formula  system  functional  remark  result
ZnO  F_O–N_O complex, charge +1, spin 1/2, about Cs symmetry, nucleus: O with 4 Zn at 1.97 to 1.99 Å, 3.16 Å from the atom with the most spin, mean of 2 alike  HSE  -  principal component of A(¹⁷O) with the smallest absolute value -4.18 MHz; ¹⁷O HFC principal value A_ii (second largest in magnitude) -4.24 MHz; oxygen-17 hyperfine interaction tensor eigenvalue farthest from zero -29.2 MHz; A_iso^core(¹⁷O) 7.09 MHz
Si–O bond cleavage in Si(OH)2F-OSiH3 (a cluster model of SiO2) by OH⁻ in aqueous solution  1 further explicit water, etchant at 1 mol/L, associative path  ωB97M-V/SMD//B3LYP-D4  this method missed its lab check; with so few waters the separated reactants lie too high, so the etchant seems too reactive  electronic energy change on forming the reactant complex from the isolated reactants -102.1 kJ/mol; relative electronic energy of TS1 (Si–O formation and H transfer, separated reactants set to zero) -57.3 kJ/mol; ΔE_elec of the intermediate (adduct) vs. separated reactants -120.7 kJ/mol; TS2 electronic energy (Si-O bond breaks, vs. free reactants) -80.1 kJ/mol; electronic energy of the product complex relative to the isolated reactants -94.0 kJ/mol
amorphous In-Ga-Zn oxide (In:Ga:Zn = 1:1:2)  Ga atom (bonded to 4 O at 1.79 to 1.87 Å), defect-free, quenched sample 6  r²SCAN  such values missed their lab check; a learned potential made the glass  C_Q(⁷¹Ga) -17.0 MHz; electric field gradient asymmetry parameter 0.55
reaction Ga(GeH3)Cl2(g) → Ga(GeH3)Cl(g) + Cl(g)  -  B2GP-PLYP-D3(BJ)//ωB97X-D3(BJ)  not checked against measurements  BDE at 0 K 4.23 eV
gaseous Ru(CO)4(PMe3)⁺  doublet, cation of: tetracarbonyl(trimethylphosphine)ruthenium  ωB97X-D3(BJ)  -  largest carbon–ruthenium–phosphorus bond angle 171 °
Si-alloyed polar Pca2₁ HfO2 with Si on 6.25% of cation sites  (001) film at 0% biaxial strain, one quasi-random Hf30Si2O64 cell, lowest unconstrained path found for polarization reversal in 32 formula units  r²SCAN  not checked against measurements; the path passes a structure below both polar states  activation barrier for ferroelectric switching 6.9 meV per formula unit
the gas-phase dissociative ionization e⁻ + TiCl2(NMe2)2 → TiCl2(NMe2) + NMe2⁺ + 2 e⁻  -  ωB97M-V//ωB97X-D3(BJ)  not checked against measurements; a ground state's spin is unsure; the ion is taken intact, though it has a lower isomer  thermochemical threshold at 0 K 11.79 eV
adsorbate-free W(110) surface  ordered monolayer of the thiol C11H24S (R-SH → RS* + ½ H2, R = undecyl), 4.04 molecules per nm², 2 per cell  rev-vdW-DF2  this kind of calculation missed its lab check  monolayer thickness d between the uppermost atoms of the uncoated substrate and of the molecules, neglecting H 12.6 Å